Hf2TiSe4 (C2/m) by r2SCAN => avg. Bader charge (Hf) 1.80 e, avg. Bader charge (Ti) 1.38 e, avg. Bader charge (Se) -1.24 e
europium oxysulfate (Eu2O2(SO4)) (C2/c) by r2SCAN => Drude plasma frequency 0.25 eV, Fermi-surface rms average of v_F 0.69 ×10⁵ m/s, ρλ 624 ×10⁻¹⁶ Ω m², ħω_p,min 0.06 eV, largest intraband plasma frequency 0.32 eV, resistivity × MFP along the best axis 378 ×10⁻¹⁶ Ω m²
TaS2BrCl (P-1) by r²SCAN+rVV10 => effective mass of electrons 1.80 m_e
Rb2Pt(OH)6 (P-3) by HSE06 => computed direct band gap 4.66 eV, computed E_gap with SO coupling 4.65 eV, computed smallest direct gap including spin–orbit coupling (SOC) 4.65 eV
Ni4GaB (Immm) by r2SCAN => g(E_F) 0.58 per eV per atom
AgGaSn2 (P4/mmm) by r2SCAN => zz component of the Sn electric-field-gradient tensor in its principal axis system -1.23 ×10²¹ V/m², asymmetry parameter η of the Sn EFG tensor 0.00
Co2CrIn (Fm-3m) by r2SCAN => volume-specific absorption cross-section σ_abs/V of a small sphere in H₂O (400–700 nm) 12 μm²/μm³, volume-specific absorption cross-section σ_abs/V of a small sphere in H₂O (700–1350 nm) 5.0 μm²/μm³
La2MgSn8 (P4/mmm) by r2SCAN => nearest-neighbour Mg–Sn distance 3.01 angstrom, nearest-neighbour La–Sn distance 3.35 angstrom, distance between nearest tin atoms 3.35 angstrom
NbV3W4 (P4/mmm) by r2SCAN => unscreened Drude ħω_p 7.40 eV, energy of the lowest plasmon mode 15.33 eV, LSPR quality factor −ε′/ε″ (λ = 633 nm) 0.03, absorptance averaged over the solar spectrum in the opaque limit 34 %, luminous transmittance T_lum for a 10 nm thin film 18 %, width of the hyperbolic frequency range 0.00 eV
Y4Rh3Au (P4/mmm) by r2SCAN => V/N 20.7 Å³ per atom
Ni3Ge (Fm-3m) by r2SCAN => V/N 11.1 Å³ per atom
Y(SeO3)Cl (Pnma) by r2SCAN => m_h* along a 2.8 m_e, hole effective mass along the c axis 4.4 m_e, m_h* along b 8.5 m_e
LaBiIn2Te4 (P2/m) by r²SCAN+rVV10 => bulk modulus B 31 GPa
KBaPS4 (Pnma) by r²SCAN+rVV10 shifted to the HSE06 gap => long-wavelength index of refraction 2.04, high-frequency dielectric constant 4.17, n(589 nm) 2.11, optical birefringence (λ → ∞) 0.020, optical anisotropy Δn (589 nm) 0.028, Abbe number 22
La12Cu6O25 (C2) by r²SCAN shifted to the HSE06 gap => refractive index n at 44° from [100] (λ = 589 nm) 2.61, n (λ = 589 nm, E at 25° to c) 2.86, refractive index at 589 nm for light polarized along b 2.33
V2Co3Ni3 (Pmmm) by r2SCAN => average QTAIM atomic volume of V 9.1 Å³, average QTAIM atomic volume of Co 11.5 Å³, average QTAIM atomic volume of Ni 11.6 Å³
NaCrF6 (Pnma) by r²SCAN+U => net spin moment 0.12 μB per atom
ScNbC2 (R-3m) by r2SCAN (remark: metallic, and in good metals electrons carry most of the heat) => electronic thermal conductivity κ_e at room temperature estimated using the Wiedemann-Franz law 28 W/m·K, B/G 1.34, longitudinal wave speed c_L 9.06 km s⁻¹, transverse sound velocity 5.54 km s⁻¹, mean sound velocity v_m 6.12 km s⁻¹, Debye temp. 801 K, minimum lattice thermal conductivity κ_min 2.2 W/m·K
Sr2ZrO4 (Pbam) by r2SCAN => ΔE(VB1–VB2) 0.00 eV
Zr4Ta3 (I4/mmm) by r2SCAN => width of the hyperbolic frequency range 0.00 eV, ⟨ε_2^inter⟩ (800–2500 nm) 50
Li4BaAs2 (R-3m) by r2SCAN => effective mass of electrons 0.46 m_e
C5H3CdN5O2 (P21/c) by r²SCAN+rVV10 => B/G 3.44, longitudinal wave speed c_L 3.04 km s⁻¹, transverse sound velocity 1.39 km s⁻¹, mean sound velocity v_m 1.57 km s⁻¹, Debye temp. 207 K, minimum lattice thermal conductivity κ_min 0.64 W/m·K
La3Pd3Zn8 (Immm) by r2SCAN => R at λ = 450 nm 55 %, R at λ = 550 nm 59 %, R at λ = 633 nm 58 %, R at λ = 650 nm 59 %
Na2MnRuO6 (P21/c), 99Ru Mössbauer spectrum by r2SCAN => δ(Ru) relative to metallic Ru 0.24 mm/s, ruthenium nuclear quadrupole coupling e²Qq 0.08 mm/s, zz component of the Ru electric-field-gradient tensor in its principal axis system 1.07 ×10²¹ V/m², asymmetry parameter η of the Ru EFG tensor 0.29